We ran RPBE ΔSCF on r2SCAN+rVV10 geometries on a C atom (in C14H17Ru; bonded to H, 2 C and Ru; one of 5 alike) of the adsorbed product of the step Ru(EtCp)2 → C14H17Ru* + H* (Ru(EtCp)2 dissociates at a C-H bond of an ethyl's CH3) on bare Ru(0001) (coverage 0.99 per nm²) (remark: not checked against measurements; the product may have lower forms; the hole is probably overscreened in this small cell; a charge-transfer final state, so the main line may lie higher) and found that its C 1s binding energy shift relative to C bonded to H, 2 C and Ru in gas-phase Ru(EtCp)2 (1.43, 1.43 and 2.18 Å from its heavy neighbors), with the adsorbate-free surface's work function added is 0.48 eV.